DFT results

- K$_{2}$ZrSi$_{3}$O$_{9}$ (P6$_{3}$/m): r2SCAN maximum polar-mode LO frequency ω$_{LO}$ 1128 cm^-1